| Compound | Case | Method | Remark | Initial-state Ga 1s binding-energy shift (relative to its element's mean in the defect-free film) [eV] | Initial-state Ga 1s binding-energy shift (relative to the same atom without the defect) [eV] |
|---|---|---|---|---|---|
| InGaZnO$_4$ in a low-density amorphous state at 4.75 g/cm³ | Ga atom (bonded to 4 O; 3.79 Å from the defect) at interstitial H (charge -1; as a hydroxyl; nearest metals Ga at 2.6 Å, In at 2.9 Å, In at 3.0 Å, Ga at 3.8 Å and Zn at 3.8 Å) | r²SCAN | not checked against measurements; a learned potential made the glass; metals trap two of the electrons, and in HSE06 such forms are almost never as stable as charge +1; without the cell's charged background, about 0.2 eV higher per unit of positive charge; with the core hole its sign may differ | 0.25 | -0.14 |